transition-state theory on optB88-vdW//r2SCAN+rVV10 run on model ruthenium native oxide, disordered RuO₂ on Ru(0001), OH density 3.8 per nm², acetylacetone (enol) adsorbed, 1.57 nm² cell, gas at 10 Pa (remark: not checked against measurements; its electronic state is in doubt; one patch of a glass that a learned potential made) finished: log10 θ_mol,eq (fractional, non-reactive) at 250 °C = -4.0
transition-state theory on HSE06-D3(BJ)//r2SCAN+rVV10 run on OH-covered Cu₂O(100) (5.6 bridging OH per nm²), a model for native Cu oxide, MoCl5 adsorbed on a full inhibitor layer of acetic acid (bound by AcOH + OH* → C2H3O2* + H2O; 5.6 per nm²), 1.43 nm² cell, gas at 10 Pa (remark: not checked against measurements; its electronic state is in doubt; with estimated vibrations) finished: log10 θ_mol,eq (fractional, non-reactive) at 400 °C = -7.0
transition-state theory on optB88-vdW//r2SCAN+rVV10 run on clean W(110) surface, H2O adsorbed on a full inhibitor layer of aniline (bound by aniline → C6H6N* + ½ H2; 2.0 per nm²), 1.48 nm² cell, gas at 10 Pa (remark: r2SCAN+rVV10 missed its lab check on layers' densities and losses; includes a rearrangement of the surface) finished: log10 θ_mol,eq (fractional, non-reactive) at 250 °C = -4.8
transition-state theory on optB88-vdW//r2SCAN+rVV10 run on clean Ru(0001) surface, (1-ethyl-1,4-cyclohexadiene)(ethylbenzene)ruthenium adsorbed on a full inhibitor layer of (dimethylamino)trimethylsilane (bound by SiMe3(NMe2) → SiC5H14N* + ½ H2; 1.9 per nm²), 1.57 nm² cell, gas at 10 Pa (remark: not checked against measurements; with estimated vibrations) finished: log10 θ_mol,eq (fractional, non-reactive) at 250 °C = -9.4